Calculated properties

monoclinic HfO2, La(Hf) defect, N↑ − N↓ equivalent to 3 μB at q = +2 and 2 μB at q = +1 | DD-r²SCAN (remark: the same atoms are lower as another defect; such values missed their lab check) | effective vibrational energy ħΩ of the charge +2 state along the +2/+1 configuration coordinate 26 meV | ΔE_rel at q = +1, initial geometry q = +2 1.38 eV | Huang–Rhys factor for lattice relaxation after the charge-state change +2 → +1, evaluated in charge state +1 42 | effective vibrational energy ħΩ of the charge +1 state along the +2/+1 configuration coordinate 28 meV | PL FWHM (0 K, electron capture, initial charge +2) 0.54 eV